First-principles data

α-cristobalite SiO2(101) slab bearing 4.9 single silanols (≡Si-OH) per square nanometer of surface, band of the antisymmetric Si-C stretch of CH3 bonded to Si (mixed with the rock of CH3 bonded to Si; skeletal bend at Si bonded to two C and two O; one mode per cell) at the reacting site after the step O-H* + SiMe3(OEt) → O-SiMe2(OEt)* + CH4, computational cell 1.6 nm² in area by DFT (PBEsol) (remark: not checked against measurements; the product may have lower forms) => IR band intensity per simulation cell (electric field along the surface normal) 9.9 km/mol